Computed values

| Compound | Symmetry | Case | Functional | Result |
|---|---|---|---|---|
| MgZn2Te3 | P-4m2 | - | r²SCAN+D3(BJ) | E_form -0.69 eV atom⁻¹ |
| Ga2TeS | #186 | +1.6% biaxial strain parallel to (0001) | rVV10 | E_strain 3.702 meV per atom; direction-averaged in-plane stress σip (positive for tension) 1.334 GPa |
| MnGaGe | P4/nmm | -2.4% uniaxial strain along [100], other dimensions held | r2SCAN | lowest Γ-point phonon frequency excluding acoustic modes (imaginary reported as negative) 90.01 cm^-1 |
| MgSiAsP | #24 | - | WC | hole effective mass (harmonic mean over directions) 0.282 m_0 |